Calculated properties

β-Si3N4 in P6_3/m, No. 176, Ir at the Si position (IrSi) by DD-RSH-CAM => distance from the Ir atom to its nearest neighbour, N (charge +2) 1.81 Å, displacement of the Ir atom from the lattice site (charge +2) 0.19 Å, distance from the Ir atom to its nearest neighbour, N (charge +1) 1.81 Å, displacement of the Ir atom from the lattice site (charge +1) 0.27 Å, distance from the Ir atom to its nearest neighbour, N (charge 0) 1.85 Å, displacement of the Ir atom from the lattice site (charge 0) 0.35 Å